{"formula": "anatase TiO2", "sg": "I41/amd", "case": "vacancy of O next to a vacancy of Ti, charge -1, spin 1/2, about Cs symmetry, nucleus: Ti with 6 O at 1.80 to 2.18 Å, 1.98 Å from the atom with the most spin, mean of 2 alike", "xc": "r2SCAN on HSE06 geometries", "remark": "this charge is never the stable one; in a test radical the isotropic part was over 25% off the all-electron value", "isotropic HFCC of titanium-47 [MHz]": 6.59, "titanium-47 axial hyperfine parameter b, defined by A∥ = a + 2b [MHz]": -0.21}
{"formula": "tetragonal polymorph of HfO2 (P42/nmc) with 3.12% of its cation sites taken by Al and 3.12% by V", "case": "stress-free, Hf30AlVO64 SQS supercell, one configuration", "xc": "r2SCAN+rVV10", "remark": "this method missed its lab check; the tetragonal cell is distorted, and is tetragonal only on average", "average low-frequency dielectric constant at constant strain": 43.5, "smallest principal component of the clamped static dielectric tensor": 19.5, "intermediate principal static dielectric constant at constant strain": 49.7, "maximum principal value of the clamped static dielectric tensor (constant strain)": 61.2}
{"formula": "the reaction CH3Cl* → CH3* + Cl* on Si/Ti-terminated C54-TiSi2(131) (axes a < b < c)", "xc": "r2SCAN+rVV10//rev-vdW-DF2", "remark": "the same calculation in rev-vdW-DF2 missed its lab check", "activation barrier relative to the adsorbed reactant [eV]": 0.55, "transition-state energy relative to the gas-phase reactant [eV]": -0.46}
{"formula": "H-adsorbed Al(100) (θ = 12.6 H/nm², initially adsorbate-free surface)", "case": "removal of one surface atom as AlH3(g), lateral cell area of 1.27 nm²", "xc": "RPBE//r2SCAN+rVV10", "remark": "not checked against measurements; an upper bound", "E_removal (easiest site found, any ligands from the surface) [eV]": 1.08}
{"formula": "low-density amorphous InGaZnO4 (5.24 g/cm³)", "case": "Ga atom (bonded to 4 O; 3.69 Å from the defect) at an O vacancy (charge 0; the missing O was bonded to 1 In and 2 Zn; nearest metals In at 1.7 Å, Zn at 1.7 Å, Zn at 2.9 Å, Ga at 3.1 Å and Ga at 3.3 Å)", "xc": "r²SCAN", "remark": "not checked against measurements; a learned potential made the glass; with the core hole its sign may differ", "Ga 1s BE shift (initial state only) vs. mean Ga BE of the defect-free film [eV]": 0.58, "initial-state Ga 1s core-level binding energy shift relative to the same atom in the defect-free structure [eV]": 0.16}
{"formula": "Ru(C6H6)(chd) adsorbed on Ru(10-11)", "case": "chd: 1,3-cyclohexadiene", "xc": "detailed balance with unit sticking on rev-vdW-DF2", "remark": "this method missed its lab check on binding energies", "log10(k_des/s⁻¹) at 200 °C": -2.5, "log10(k_des/s⁻¹) at 300 °C": 1.1, "log10(k_des/s⁻¹) at 400 °C": 3.5}
{"formula": "yttrium on the hafnium sublattice at the 90-degree head-to-tail (011) domain wall in Pca21-phase Hf0.5Zr0.5O2", "case": "a twin that exchanges b and c, by the operation (a,c,b), cations ordered in planes that alternate along a, charge -1, defect at (0, 0, 0) of the non-polar parent's cell, one defect per 75 Å² of wall", "xc": "LDA on r2SCAN+rVV10 geometries", "remark": "not checked against measurements; the periodic cell distorts the wall's potential step; uncorrected for its images' field, which can attract the wall", "energy difference between the two domains (absolute value) [eV]": 0.001}
{"formula": "a-Al2O3 slab with 7.2 surface OH per nm²", "case": "reaction O-H* + MoOCl4 → O-MoOCl3* + HCl at a full inhibitor layer of acetylacetone (enol) (bound by Hacac + OH* → C5H7O2* + H2O; 3.6 per nm²), 1.11 nm² surface unit cell, gas-phase pressure of 10 Pa", "xc": "transition-state theory on rev-vdW-DF2//r2SCAN+rVV10", "remark": "not checked against measurements; from a constrained structure, not a true saddle; one patch of a glass that a learned potential made; the adsorbed precursor is ionized, so this holds only at about one per cell; the slab has a lower form; with estimated vibrations", "Arrhenius Ea of the reaction from the adsorbed state at 400 °C [eV]": 2.01, "log10[k(400 °C)/s⁻¹] for the adsorbed precursor state reacting": -2.8}
{"formula": "titanium at the coincidence-lattice interface of copper (111) with the tantalum-terminated (0001) face of WC-type TaN", "case": "areal solute density 1/0.66 nm⁻², commensurate 4:3 surface cells, θ = 30°, ε(TaN) = -0.6%, -0.6%", "xc": "r²SCAN", "remark": "this method missed its lab check; an idealized interface, with no sites tried inside the TaN; the host has moments that may be an artifact; the conductor would break within itself first", "Rice-Wang strengthening energy per solute atom (positive = strengthening, negative = embrittling), solute remaining on the Cu surface [eV]": 0.30, "change in the Griffith work of interfacial separation due to the solute (solute on the Cu fracture surface) [J/m²]": 0.07}
{"formula": "an O vacancy in amorphous In-Ga oxide (In:Ga = 1:2)", "case": "180-atom sample no. 4", "xc": "HISS", "remark": "a learned potential made the glass; not checked against measurements; corrected for the glass's own relaxation", "macroscopic migration barrier, highest saddle on the easiest long-range path minus deepest-site energy, q = +2 [eV]": 1.58}
{"formula": "thermal ALD of molybdenum by successive exposures of Mo(110) to allyl(cyclopentadienyl)molybdenum dicarbonyl, O2 and H2", "case": "doses: 10 Pa for 2 s then 100 Pa for 10 s then 100 Pa for 10 s, with 5 s purges", "xc": "a mean-field microkinetic model on optB88-vdW//rev-vdW-DF2 (worse than guessing on published processes)", "remark": "this model missed its lab check; the precursor already loosens a ligand as it lands; the model has no sink for the precursor's carbon, so any that stays limits growth; saturation is unsure, as dense layers rebuild the surface", "lower bound of the atomic layer deposition temperature window, scanned over 50–400 °C [°C]": 350}
{"formula": "aqueous cleavage of the Si-O bond of Si(OSi(OH)3)2F-OSi(OH)3 (a cluster model of SiO2) by acid hydrolysis with H3O⁺", "case": "3 additional explicit water molecules, 1 M etchant, associative mechanism", "xc": "PBE0-D3(BJ)/SMD//B3LYP-D4", "remark": "this method missed its lab check; probably too high, as the hydronium must stay beside the bond", "Gibbs free energy barrier at 25 °C (largest rise from the reactants or any preceding minimum) [kJ/mol]": 91.6, "log10 of the reaction rate per bond in 1/s from the Eyring equation at 25 °C with 1 M etchant": -3.3}
{"formula": "surface reaction Al(C2H5)3I* + Cu* → Al(C2H5)2I* + Cu(C2H5)* on the Al-terminated (001) surface of θ-CuAl2", "xc": "optB88-vdW//rev-vdW-DF2", "remark": "this method puts whole depositions too far uphill; the surface itself rearranges", "surface reaction energy ΔE, each adsorbate in its own cell [eV]": -0.23}
{"formula": "neutral Be atom interacting with a neutral Hg atom in vacuum", "case": "lowest electronic state found, relative to the separated-atom limit", "xc": "scalar-relativistic r2SCAN", "remark": "not checked against measurements", "V(r = 1.6 Å) [eV]": 4.350, "V(r = 1.8 Å) [eV]": 1.842, "V(r = 2 Å) [eV]": 0.664, "V(r = 2.2 Å) [eV]": 0.134, "V(r = 2.4 Å) [eV]": -0.082, "V(r = 2.6 Å) [eV]": -0.153}
{"formula": "cubic Y2O3", "case": "diffusion of the C_O-Va_O complex, path: the lowest for long-range travel, charge 0", "xc": "r²SCAN", "remark": "a rival form or path lies close; not checked against measurements", "lowest eigenvalue of the saddle-point elastic dipole tensor relative to the orientation-averaged ground state (positive for lattice expansion) [eV]": 2.2, "ΔP2 (ΔP1 ≤ ΔP2 ≤ ΔP3), principal values of the saddle-point elastic dipole minus the orientation-averaged ground-state dipole, positive = expansive [eV]": 9.3, "largest eigenvalue of ΔPij = Pij(saddle) − ⟨Pij(ground state)⟩ averaged over orientations (positive for lattice expansion) [eV]": 14.7}
{"formula": "initial complex formed between RhCl(PF3) and H2O in the gas phase before the oxidative-addition step that yields RhH(OH)Cl(PF3)", "case": "S = 1", "xc": "ωB97X-D3(BJ)", "scissile O–H bond distance [angstrom]": 0.98, "Mayer bond order of the O–H bond broken in the reaction": 0.94, "Rh–O distance (bond formed in the reaction) [angstrom]": 2.45, "Rh-O MBO (bond formed on reaction)": 0.22, "Rh–H distance (bond formed in the reaction) [angstrom]": 2.61, "Rh-H MBO (bond formed on reaction)": 0.00}
{"formula": "single Ir adatom at a B-type step on Ir(111) with 50% Ag in the edge row, at every other site", "xc": "r2SCAN+rVV10", "remark": "the adatom is metastable, as it's lower once it enters or rearranges the surface; the added element's arrangement is assumed", "energy change on moving from the terrace to the foot of the step [eV]": -0.944}
{"formula": "WN", "sg": "Pm-3m", "case": "Al interstitial migration", "xc": "r²SCAN", "remark": "a structure wasn't relaxed in its final electronic state", "Bader charge on Al at the saddle point [e]": 2.55, "Al magnetic moment at the saddle point [Bohr magnetons]": 0.01, "V_rel (saddle point) [Å3]": 17.1, "d_min(Al-N) at the TS [angstrom]": 1.84}
{"formula": "single Au adatom on a (1×1) Au monolayer on W(110)", "xc": "r2SCAN+rVV10", "remark": "the added element's arrangement is assumed", "d(ad–Au), shortest, most stable site [angstrom]": 2.68, "zad − z_top(clean) at the lowest-energy site [angstrom]": 2.01, "q_Bader at the most stable adsorption site [e]": -0.14, "Hirshfeld spin moment (absolute value) of the adsorbed atom at its global-minimum adsorption site [Bohr magnetons]": 0.00}
{"formula": "amorphous In-Ga oxide (In:Ga = 1:1)", "case": "In atom (neighbours O at 1.99, 2.05, 2.07 and 2.13 Å; nearest metal In at 3.17 Å; 3.59 Å from the defect) at an O vacancy holding one H (charge 0; as H on metal; the missing O was bonded to 3 In; nearest metals In at 1.9 Å, In at 2.1 Å, Ga at 3.2 Å, In at 3.3 Å and In at 3.5 Å)", "xc": "LAK on r2SCAN geometries", "remark": "a learned potential made the glass; it may ionize in a larger cell; this form is never the stable one in HSE06", "local s spin magnetization inside the PAW sphere [electrons]": 0.002, "p-electron spin moment of the atom within its PAW sphere [electrons]": 0.001, "spin-up minus spin-down d occupation in the atom's PAW sphere [electrons]": 0.000}
{"formula": "[Ga(C3H2O4)(H2O)4]⁺ cation in water", "case": "octahedral, singlet, ligand bound by 2 carboxyl O; ligand, in any protonation state: malonate", "xc": "ωB97M-V/SMD//B3LYP-D4 with no outer waters", "HOMO eigenvalue [eV]": -10.176, "E_LUMO (possibly a diffuse state) [eV]": 0.309, "implicit-solvent free energy of solvation [kJ/mol]": -585.0, "dipole moment (origin at the center of mass) [D]": 27.47}
{"formula": "monoclinic HfO2", "sg": "P21/c", "case": "Co interstitial, charge +1, spin 1, about Ci symmetry, nucleus: Hf with 7 O at 2.03 to 2.27 Å, 4.7 Å from the atom with the most spin, mean of 2 alike", "xc": "DD-PBE0 on HSE06 geometries", "atomic spin population (Voronoi partitioning) [electrons]": 0.002}
{"formula": "a-SiO2 slab with 4.1 surface OH per nm²", "case": "reaction O-[C4H12NSi]* + Ru(dmpd)2 → O-Ru(dmpd)* + [C4H12NSi]dmpd (Ru(dmpd)2 = bis(2,4-dimethylpentadienyl)ruthenium) at a full inhibitor layer of bis(dimethylamino)dimethylsilane (bound by SiMe2(NMe2)2 + H* → SiC4H12N* + C2H7N; 2.1 per nm²), less one molecule per cell,, 1.45 nm² surface unit cell, gas-phase pressure of 10 Pa", "xc": "transition-state theory on r2SCAN+rVV10", "remark": "not checked against measurements; from a constrained structure, not a true saddle; one patch of a glass that a learned potential made; the reference layer relaxed to a lower form; the slab has a lower form; with estimated vibrations", "log10(ν / s⁻¹) of the reaction out of the adsorbed state at 250 °C": 13.8, "log10[k(250 °C)/s⁻¹] for the adsorbed precursor state reacting": -30.9}
{"formula": "am-Ga2O3", "case": "O atom (bonded to 3 Ga; 2.40 Å from the defect) at an O vacancy (charge 0; the missing O was bonded to 4 Ga; nearest metals Ga at 1.4 Å, Ga at 2.0 Å, Ga at 2.1 Å, Ga at 2.2 Å and Ga at 3.4 Å)", "xc": "r²SCAN", "remark": "not checked against measurements; a learned potential made the glass; with the core hole its sign may differ", "O 1s BE shift (initial state only) vs. mean O BE of the defect-free film [eV]": 0.62, "initial-state O 1s core-level binding energy shift relative to the same atom in the defect-free structure [eV]": 0.32}
{"formula": "dimerized Si(100) (2×1) with a monolayer of H, one on each dimer atom", "case": "Ga atom (in C2H6Ga; bonded to 2 C, and to Si of the surface) of reacted GaMe3 (split into C2H6Ga (on Si) and CH3 (on Si)), θ = 0.85 nm⁻²", "xc": "PBEsol ΔSCF on r2SCAN+rVV10 geometries", "remark": "not checked against measurements; other products may be lower", "Ga 2p3/2 core-level shift with respect to Ga bound to 3 C in gaseous Ga(CH3)3 [eV]": -1.24}
{"formula": "gas-phase dissociation MoCpH(CO)⁻ → MoCp(CO) + H⁻", "xc": "ωB97M-V//ωB97X-D3(BJ)", "remark": "not checked against measurements; a ground state's spin is unsure", "fragmentation energy at 0 K [eV]": 3.27}
{"formula": "the gas-phase dissociation WCl3Br → WCl3 + Br", "xc": "ωB97M-V//ωB97X-D3(BJ)", "remark": "not checked against measurements", "dissociation energy at 0 K [eV]": 3.10}
{"formula": "pseudomorphic Pt on bare TiN(111), ending in Ti", "xc": "r2SCAN+rVV10", "remark": "this method missed its lab check on wetting; the slab's magnetism may be an artefact", "energy cost per film atom of growing monolayer 1 from strain-free bulk metal (negative when wetting is favoured) [eV]": -1.34, "layer-resolved formation energy per atom, ML 2, relative to unstrained bulk metal [eV]": 0.52, "layer-resolved formation energy per atom, ML 3, relative to unstrained bulk metal [eV]": 0.30, "areal energy cost of depositing the first monolayer from the bulk metal (negative if favorable) [J/m²]": -2.77, "first-layer binding energy per atom with respect to isolated gas-phase atoms (positive if bound) [eV]": 7.45}
{"formula": "gas-phase reaction Hf(MeCp)2Me(OMe) → Hf(MeCp)2HMe + HCHO", "xc": "transition-state theory on ωB97M-V//PBE0-D3(BJ)", "remark": "not checked against measurements", "common logarithm of the unimolecular rate coefficient in the high-pressure limit (s⁻¹), 200 °C": -13.9, "common logarithm of the unimolecular rate coefficient in the high-pressure limit (s⁻¹), 300 °C": -9.3, "common logarithm of the unimolecular rate coefficient in the high-pressure limit (s⁻¹), 400 °C": -5.9}
{"formula": "half-Heusler NiZnSb", "xc": "r²SCAN", "remark": "not checked against measurements", "total Fermi surface area, summed over both spins [Å⁻²]": 31.0, "⟨vF⟩ [×10⁵ m/s]": 9.23, "N(EF) [states/(eV atom)]": 0.361}
{"formula": "gas-phase dissociative ionization e⁻ + CuCl(py) → CuCl + pyridine⁺ + 2 e⁻", "case": "py: pyridine", "xc": "PBE0-D3(BJ)//ωB97X-D3(BJ)", "remark": "not checked against measurements", "thermodynamic threshold (T = 0 K) [eV]": 10.87}
{"formula": "CH3OH* → CH2OH* + H* on Rh(111) precovered with 6.0 CO/nm²", "case": "simulation cell of 1.01 nm² in the surface plane", "xc": "harmonic transition-state theory on optB88-vdW//rev-vdW-DF2", "remark": "the same calculation in rev-vdW-DF2 missed its lab check on clean surfaces' barriers; any barrier to entering the layer is left out", "log10(reaction probability per collision from the gas) at 300 °C, site blocking by the layer ignored": -0.8}